DFT (LDA) predicts that potassium sodium zinc phosphide (KNaZn₂P₂) (P4mm) has a formation energy from the elements of -0.43 eV per atom. SevenNet-l3i5 (machine-learned potential) predicts that antiperovskite tetracobalt nitride (+2.4% isotropic strain within the (001) plane) has a ΔE vs. the undeformed cell of 8.378 meV atom⁻¹ and a mean in-plane stress σ∥ (positive = tensile) of 5.712 GPa.